Formula & Case & Method & Remark & NQCC C_Q for ¹⁷O [MHz] \\
\hline
a-InGaZnO$_4$ model prepared by cooling at 270 K/ps & O atom (bonded to 2 In and 2 Ga; 2.66 Å from the defect) at an O vacancy holding one H (charge +1; as H on metal; the missing O was bonded to 1 In and 3 Zn; nearest metals Zn at 1.9 Å, Zn at 2.3 Å, In at 2.6 Å, Zn at 2.9 Å and Ga at 3.2 Å) & HSE06 on r²SCAN geometries & such values missed their lab check; a learned potential made the glass; includes a lasting rearrangement of the glass & 4.07 \\